DFT results

Compound  Symmetry  System  Functional  Remark  Result
Sc3SiSe2  C2/c  -  r2SCAN+SOC  -  density of states within about 0.4 eV of the Fermi level 0.333 states/eV per atom
Li$_2$CN$_2$(1 0 0) slab  I4/mmm  3.7 Å film  PBE0@PBE  -  electron affinity 0.9 eV
lithium barium phosphide Li$_2$BaP$_2$  Fmmm  -  PET-OMAD-S (machine-learned potential)  -  shear modulus (Hill average) 48.96 GPa; Young's modulus (Hill average) 105.5 GPa; Poisson's ratio (Hill average) 0.077; longitudinal speed of sound in a polycrystal 5.397 km/s; transverse speed of sound in a polycrystal 3.653 km/s; elastic Debye temperature 442.4 K
PbSnSSe(0 1 0) slab  P2$_1$/m  6.3 Å film  HSE06 hybrid DFT  -  ionization energy 4.7 eV
titanium nickel silicide TiNi$_3$Si$_8$  R-3m  Pd on the Ni site (site 2 of 2), 1 in 12  r2SCAN meta-GGA  -  density of states within about 0.4 eV of the Fermi level 0.361 states/eV per atom
TaWCr2  P4/mmm  Hf substituting for Ta, 12.5% Hf  HSE06 hybrid DFT  -  density of states within about 0.4 eV of the Fermi level 0.549 states/eV per atom
tantalum tungsten oxide TaWO$_4$  Pmn2$_1$  (1 0 0) facet, 4.1 Å film  HSE06 hybrid DFT  -  calculated band gap 0.0 eV
Co-Sn compound CoSn$_2$  I4/mcm  Al on the Co site, 1 in 8  HSE06 hybrid DFT  -  density of states within about 0.4 eV of the Fermi level 0.385 states/eV per atom
titanium cobalt platinum silicide Ti$_4$CoPt$_3$Si$_4$  Pm  Ni on the Pt site (site 2 of 3), 1 in 6  HSE06 hybrid DFT  -  density of states within about 0.4 eV of the Fermi level 0.343 states/eV per atom
TiMo$_3$Se$_6$Te$_2$  Imm2  P on the Se site (next to 3 Mo), 1 in 12  rVV10  -  substitution energy 1.0 eV
cubic SrTiO$_3$  Pm-3m  P on the Ti site, 1 in 8  DFT (PBEsol)  -  lattice constant a 3.859 Å; mean distance from the doped site to its 6 nearest neighbours 1.759 Å; change in volume per atom -2.425 %
sodium copper cadmium sulfide NaCuCdS$_2$  P3m1  Ag on the Cd site, 1 in 9  r2SCAN+SOC  doubtful  substitution energy 0.8 eV